Computed values

LiPrSn (P63mc) by r2SCAN → interband ε2 (0.5 eV) 15, interband ε2 (0.75 eV) 20, interband ε2 (1 eV) 18, interband ε2 (1.25 eV) 19, interband ε2 (1.5 eV) 18, interband ε2 (2 eV) 17
Bi2La4SbP (#10) by r²SCAN+rVV10 → interband ε2 (0.5 eV) 7.4, interband ε2 (0.75 eV) 13, interband ε2 (1 eV) 12, interband ε2 (1.25 eV) 12, interband ε2 (1.5 eV) 11, interband ε2 (2 eV) 7.4
Ga2Cu4Sc3 (#164) by r2SCAN → interband ε2 (0.5 eV) 32, interband ε2 (0.75 eV) 29, interband ε2 (1 eV) 30, interband ε2 (1.25 eV) 32, interband ε2 (1.5 eV) 33, interband ε2 (2 eV) 16
FePt2Cu (P4/mmm) by r2SCAN → interband ε2 (3 eV) 15, interband ε2 (5 eV) 5.9
mitrofanovite Pt3Te4 (#166) by r²SCAN+rVV10 → interband ε2 (0.5 eV) 32, interband ε2 (0.75 eV) 48, interband ε2 (1 eV) 41, interband ε2 (1.25 eV) 49, interband ε2 (1.5 eV) 35, interband ε2 (2 eV) 27
KNiC2O6 (#148) by r²SCAN+U → interband ε2 (3 eV) 0.49, interband ε2 (5 eV) 0.47
La3Mg (I4/mmm) by r2SCAN → interband ε2 (0.5 eV) 83, interband ε2 (0.75 eV) 77, interband ε2 (1 eV) 50, interband ε2 (1.25 eV) 41, interband ε2 (1.5 eV) 34, interband ε2 (2 eV) 19
Sn3Pd4ScBa2 (#115) by r2SCAN → interband ε2 (0.5 eV) 59, interband ε2 (0.75 eV) 41, interband ε2 (1 eV) 29, interband ε2 (1.25 eV) 25, interband ε2 (1.5 eV) 19, interband ε2 (2 eV) 11
GaIn4IrY (#123) by r2SCAN → interband ε2 (3 eV) 13, interband ε2 (5 eV) 7.1
Al2Ni4ZrHf (#187) by r2SCAN → interband ε2 (0.5 eV) 23, interband ε2 (0.75 eV) 32, interband ε2 (1 eV) 24, interband ε2 (1.25 eV) 19, interband ε2 (1.5 eV) 16, interband ε2 (2 eV) 13
Ga2ZnCuBa (#119) by r2SCAN → interband ε2 (0.5 eV) 44, interband ε2 (0.75 eV) 34, interband ε2 (1 eV) 24, interband ε2 (1.25 eV) 23, interband ε2 (1.5 eV) 19, interband ε2 (2 eV) 14
Al3InAg4Ca2 (#115) by r2SCAN → interband ε2 (0.5 eV) 96, interband ε2 (0.75 eV) 45, interband ε2 (1 eV) 22, interband ε2 (1.25 eV) 19, interband ε2 (1.5 eV) 15, interband ε2 (2 eV) 13
GaZr3O (#63) by r2SCAN → interband ε2 (0.5 eV) 57, interband ε2 (0.75 eV) 36, interband ε2 (1 eV) 29, interband ε2 (1.25 eV) 22, interband ε2 (1.5 eV) 18, interband ε2 (2 eV) 17
Pt3PrB (#99) by r2SCAN → interband ε2 (3 eV) 18, interband ε2 (5 eV) 6.8
ZnGa2Al (P4/mmm) by r2SCAN → interband ε2 (0.5 eV) 126, interband ε2 (0.75 eV) 62, interband ε2 (1 eV) 66, interband ε2 (1.25 eV) 53, interband ε2 (1.5 eV) 37, interband ε2 (2 eV) 23
IrNiFeW (#119) by r2SCAN → interband ε2 (0.5 eV) 22, interband ε2 (0.75 eV) 49, interband ε2 (1 eV) 44, interband ε2 (1.25 eV) 36, interband ε2 (1.5 eV) 36, interband ε2 (2 eV) 35
Rh4Pd5Si4 (I4/m) by r2SCAN → interband ε2 (0.5 eV) 92, interband ε2 (0.75 eV) 61, interband ε2 (1 eV) 38, interband ε2 (1.25 eV) 29, interband ε2 (1.5 eV) 24, interband ε2 (2 eV) 19
Zn7Rb4As7 (#63) by r²SCAN+rVV10 → interband ε2 (3 eV) 7.6, interband ε2 (5 eV) 11
Ni12SiB5 (#71) by r2SCAN → interband ε2 (0.5 eV) 122, interband ε2 (0.75 eV) 77, interband ε2 (1 eV) 45, interband ε2 (1.25 eV) 32, interband ε2 (1.5 eV) 26, interband ε2 (2 eV) 20
Pt12Ga3Ge (P4/mmm) by r2SCAN → interband ε2 (3 eV) 20, interband ε2 (5 eV) 6.6
PtRhY (#74) by r2SCAN → interband ε2 (0.5 eV) 54, interband ε2 (0.75 eV) 41, interband ε2 (1 eV) 45, interband ε2 (1.25 eV) 38, interband ε2 (1.5 eV) 34, interband ε2 (2 eV) 28
Hf2ZrGaN (Cmcm) by r2SCAN → interband ε2 (3 eV) 12, interband ε2 (5 eV) 7.3
InIrRhNb (#119) by r2SCAN → interband ε2 (3 eV) 25, interband ε2 (5 eV) 10
Zn5MgSr2 (#63) by r2SCAN → interband ε2 (3 eV) 7.4, interband ε2 (5 eV) 3.1